r2SCAN+U+rVV10 shifted to the HSE06 gap run on TlCaFe2Br8 (space group No. 1) finished: calculated onset above band gap = 0.93 eV, onset of direct absorption at 10 per μm = 3.29 eV, direct absorption at 589 nm = 0.00 per μm, efficiency of an ideal solar cell 0.5 μm thick by direct absorption = 7.6 %
r2SCAN+rVV10 shifted to the HSE06 gap run on Tl2ErYSe4 (space group No. 10) (remark: 4f levels left out) finished: calculated onset above band gap = 1.32 eV, onset of direct absorption at 10 per μm = 3.46 eV, direct absorption at 589 nm = 0.00 per μm, efficiency of an ideal solar cell 0.5 μm thick by direct absorption = 2.9 %
r2SCAN shifted to the HSE06 gap run on CsMn4As3 (space group No. 123) finished: calculated onset above band gap = 0.01 eV, onset of direct absorption at 10 per μm = 2.00 eV, direct absorption at 589 nm = 15 per μm, efficiency of an ideal solar cell 0.5 μm thick by direct absorption = 32.3 %
r2SCAN shifted to the HSE06 gap run on Ba3Pd2ThO9 (space group No. 164) finished: calculated onset above band gap = 0.01 eV, onset of direct absorption at 10 per μm = 2.35 eV, direct absorption at 589 nm = 7.0 per μm, efficiency of an ideal solar cell 0.5 μm thick by direct absorption = 26.3 %
r2SCAN+U+rVV10 shifted to the HSE06 gap run on Cs2MnBr4Cl2 (space group I4/mmm) finished: calculated onset above band gap = 0.20 eV, onset of direct absorption at 10 per μm = 1.86 eV, direct absorption at 589 nm = 33 per μm, efficiency of an ideal solar cell 0.5 μm thick by direct absorption = 26.3 %
r2SCAN+rVV10 shifted to the HSE06 gap run on Cs5P2I (space group No. 140) finished: calculated onset above band gap = 0.33 eV, onset of direct absorption at 10 per μm = 1.50 eV, direct absorption at 589 nm = 6.4 per μm, efficiency of an ideal solar cell 0.5 μm thick by direct absorption = 20.0 %
r2SCAN+U shifted to the HSE06 gap run on Sr3Co2RhO9 (space group No. 5) finished: calculated onset above band gap = 0.11 eV, onset of direct absorption at 10 per μm = 1.43 eV, direct absorption at 589 nm = 37 per μm, efficiency of an ideal solar cell 0.5 μm thick by direct absorption = 26.3 %
r2SCAN+rVV10 shifted to the HSE06 gap run on C13H10F3NO2 (space group No. 2) finished: calculated onset above band gap = 0.16 eV, onset of direct absorption at 10 per μm = 2.52 eV, direct absorption at 589 nm = 0.00 per μm, efficiency of an ideal solar cell 0.5 μm thick by direct absorption = 10.7 %
r2SCAN+rVV10 shifted to the HSE06 gap run on AgSe3I (space group No. 53) finished: calculated onset above band gap = 0.32 eV, onset of direct absorption at 10 per μm = 2.84 eV, direct absorption at 589 nm = 0.00 per μm, efficiency of an ideal solar cell 0.5 μm thick by direct absorption = 12.2 %
r2SCAN+rVV10 shifted to the HSE06 gap run on RbHoGeS3 (space group No. 11) (remark: 4f levels left out) finished: calculated onset above band gap = 0.12 eV, onset of direct absorption at 10 per μm = 2.64 eV, direct absorption at 589 nm = 4.2 per μm, efficiency of an ideal solar cell 0.5 μm thick by direct absorption = 22.6 %
r2SCAN shifted to the HSE06 gap run on RbCrTeO6 (space group No. 149) finished: calculated onset above band gap = 0.07 eV, onset of direct absorption at 10 per μm = 2.80 eV, direct absorption at 589 nm = 0.00 per μm, efficiency of an ideal solar cell 0.5 μm thick by direct absorption = 6.0 %
r2SCAN+rVV10 shifted to the HSE06 gap run on Ba6As2PCl3 (space group C2/m) finished: calculated onset above band gap = 0.05 eV, onset of direct absorption at 10 per μm = 2.46 eV, direct absorption at 589 nm = 7.7 per μm, efficiency of an ideal solar cell 0.5 μm thick by direct absorption = 26.5 %